We ran LAK ΔSCF on r2SCAN geometries on a Ti atom (bonded to 5 N at 2.06 to 2.12 Å; 2.2 Å from the defect's centre; 2.1 Å into the electrode from the electrode's outer plane) at an N vacancy (4.2 Å into the electrode from the electrode's outer plane) in a stack of monoclinic HfO2(010) between TiN(001) electrodes (remark: atoms' shifts narrowly missed their lab check; one small model of the interface; the stack has a lower, rebuilt form) and found that its ΔEB(Ti 2p) relative to the same atom in the defect-free system is -0.17 eV.
When a pair made of an O-site vacancy and the H interstitial (V_O–H_i) in rutile titanium dioxide (charge +1, atom: Ti with 5 O at 1.87 to 1.94 Å and 1 H at 2.11 Å, 2.1 Å from the defect) is calculated with PBEsol ΔSCF on r2SCAN geometries (remark: such values missed their lab check, which had only other elements; the H fills the vacancy), the Ti 2p core-level shift relative to the perfect crystal is -0.22 eV.
We ran r2SCAN ΔSCF on a Ti atom (bonded to 1 C at 2.23 Å, 1 N at 2.23 Å, 3 Al at 2.68 to 2.94 Å and 1 Hf at 3.20 Å; bonded to the added N; in the electrode's outer plane) at N on O's site (1.7 Å into the monoclinic HfO2(001) from the electrode's outer plane) in a stack of monoclinic HfO2(001) sandwiched between Ti3AlC(001) electrodes (remark: atoms' shifts narrowly missed their lab check; one small model of the interface; atoms move off their sites; the stack's own moments are left out) and found that its ΔEB(Ti 2p) relative to the same atom in the defect-free system is -0.10 eV.